First-principles data

Formula & Space group & System & Theory & Lowest optical phonon at the zone centre (negative if imaginary) [cm⁻¹] \\
\hline
alpha-NbO2 & I41/a & at 6 GPa & CAM-B3LYP & 75.32 \\
Cs3PoF & Pm-3m & - & PET-MAD-S 1.6 (machine-learned potential) & 32.69 \\
Pt2PdFe3 & P3m1 & - & GGA-PBEsol & -88.49 \\
Mo3Cu & Pm-3n & - & EAM (force field) & 141.7 \\